Simulation summary

Task: estimate the r2SCAN+rVV10 result for the (0001) surface plane of Ge1 In1 Se3 [No. 162] (terminated by 3 Se, with Ge beneath).
Answer: surface energy σ 0.1 J/m2

Q: What does r2SCAN with HSE06 band edges give for N vacancy in Hf3O3N2 [Cm] (site 2a at 0.82 0 0.06) (remark: further charges may be stable)?
A: The (3+/2+) thermodynamic transition level above the valence band edge is 1.63 eV, the (3+/2+) thermodynamic transition level below the conduction band edge is 2.91 eV, the (2+/+) thermodynamic transition level above the valence band edge is 2.39 eV, the (2+/+) thermodynamic transition level below the conduction band edge is 2.16 eV, the (+/0) thermodynamic transition level above the valence band edge is 3.81 eV and the (+/0) thermodynamic transition level below the conduction band edge is 0.74 eV.

Task: estimate the DFT-HSE06 result for a complex of H at an interstitial site and a N substitutional on O in cubic Y2O3 (remark: the host may rearrange around N_O–H_i(+5); N_O–H_i(+5) may not be converged; shallow levels aren't counted).
Answer: most positive stable charge state 5 e

Q: What does r2SCAN with HSE06 band edges give for a Ta substitutional on Zr in ordered Hf0.5Zr0.5O2 [No. 65] (remark: further charges may be stable)?
A: The emission linewidth at 300 K for hole capture by the 0 charge state is 0.73 eV.